With PBE0-D3(BJ) on r2SCAN+rVV10 geometries, we obtain for one CH4 molecule in SiO2 (amorphous, low density) (at the migration bottleneck of one glass model, inside a ring with 8 Si and 8 O members, centred 2.62 Å from the nearest atom before gas insertion, tightest contact 2.31 Å from guest H to host O) (remark: not checked against measurements; the glass is a bond-switching model) an Ea for permeation (highest transition state on the easiest route through the glass vs. the free gas) of 0.09 eV and an energy barrier for diffusion along the easiest path through the glass (highest point minus lowest-energy site) of 0.45 eV.
Calculations on one Cl2 molecule in amorphous carbon-doped silicon oxide (SiCOH) with a methyl/Si molar ratio of two thirds (represented by Si27C18O45H54) (in the limiting constriction of one cell, whose centre lies 1.81 Å from the nearest atom of the undistorted network, shortest contact 2.61 Å for Cl···H) with PBE0-D3(BJ) on r2SCAN+rVV10 geometries (remark: not checked against measurements; the glass is a bond-switching model; for the intact gas, which may also react with the glass; a lower path may be missing; the top is approximate, as no saddle converged) yield an Ea for permeation (highest transition state on the easiest route through the glass vs. the free gas) of 0.70 eV and an energy barrier for diffusion along the easiest path through the glass (highest point minus lowest-energy site) of 0.95 eV.